Computed values

- LiFeO₂ (Cmcm): r2SCAN meta-GGA magnetization M 1.2 μ_B/atom
- CuMnBiSe₃ (P2₁/m): DFT-LDA (remark: not the ground state) magnetization M 0.8 μ_B/atom
- FeCuO (P4/nmm), sheet, 1 layer: HSE06 hybrid DFT (remark: not the ground state) magnetization M 1.4 μ_B/atom
- MnCo₃Ni₃ (P6₃/m): r2SCAN meta-GGA magnetization M 1.5 μ_B/atom
- Ti₂Co₇, film, in (001) orientation,, thickness of about 12 Å, with substitution of the outermost Co by Cu: DFT (PBEsol) magnetization M 0.5 μ_B/atom
- FeSnPb (Ima2): r2SCAN meta-GGA magnetization M 0.9 μ_B/atom
- melilite-type Ba₂CuGe₂O₇, (100) slab, 4.2 Å thick film: HISS magnetization M 0.1 μ_B/atom
- Fe₃GeTe₂ (P6₃/mmc), 2D sheet, layer number N = 1: DFT-LDA magnetization M 1.0 μ_B/atom
- PdCo₂NiGe₂ (P3m1), (11-20) slab, 6.0 Å thick film: EV93 magnetization M 0.4 μ_B/atom
- HfFe₄Ge₂ (P4₂/mnm): r²SCAN+rVV10 magnetization M 1.4 μ_B/atom
- GdAuSn (P6₃mc), (10-10) slab, 12.1 Å thick film: DFT (PBEsol) magnetization M 2.4 μ_B/atom
- ordered Hf₀.₇₅Zr₀.₂₅Fe (P4/mmm), (110) slab, 6.6 Å thick film: DFT (PBEsol) magnetization M 0.3 μ_B/atom